Compound & Symmetry & Case & Theory & Result \\
\hline
(110)-oriented Mg3ZrPt2 surface & Pmc2_1 & slab thickness = 11.2 Å & r2SCAN+SOC & DOS near EF (about ±0.2 eV) 0.555 states/eV per atom \\
In2AlAs3 & P-3m1 & - & r²SCAN & DOS near EF (about ±0.2 eV) 0.455 states/eV per atom \\
IrSnS4 & C2/m & free-standing 2D crystal, 2L & rVV10 & DOS near EF (about ±0.2 eV) 0.648 states/eV per atom \\
(101)-oriented Mn3B2 surface & P4/mbm & slab thickness = 6.4 Å & r²SCAN & DOS near EF (about ±0.2 eV) 0.627 states/eV per atom; spin polarization near the Fermi level 18.08 %; maximum local spin moment 3.476 Bohr magnetons \\
(001)-oriented Pd2Al surface & Pnma & slab thickness = 11.7 Å & HSE & DOS near EF (about ±0.2 eV) 0.333 states/eV per atom \\
(100)-oriented TiNiGeSi surface & Pmn2_1 & slab thickness = 5.8 Å & MS1 & DOS near EF (about ±0.2 eV) 0.757 states/eV per atom \\
Zr2IrZn & P21/m & (010) surface, 8.6 Å film & GGA-PBEsol & DOS near EF (about ±0.2 eV) 0.716 states/eV per atom \\
(001)-oriented rhenium ditelluride surface & Pa-3 & slab thickness = 9.8 Å & r²SCAN & DOS near EF (about ±0.2 eV) 0.443 states/eV per atom \\